First-principles data

ordered GeS0.4Te0.6 (Cm, monoclinic), (010) facet, t_film = 6.0 Å by HSE06@PBE → ionization energy 4.9 eV
rock-salt magnesium oxide, (001) facet, t_film = 17.0 Å by PW91 → ionization energy 5.3 eV; vs experimental value: MgO (Fm-3m): ionisation energy = 6.7 eV (MIES)
4H-silicon carbide, (10-10) facet, H-passivated thin film, t = 8.0 Å by PBE+D4 → ionization energy 5.0 eV
MoSTe (P3m1, trigonal), two-dimensional structure, 1L by r2SCAN+rVV10 (remark: doubtful) → ionization energy 6.1 eV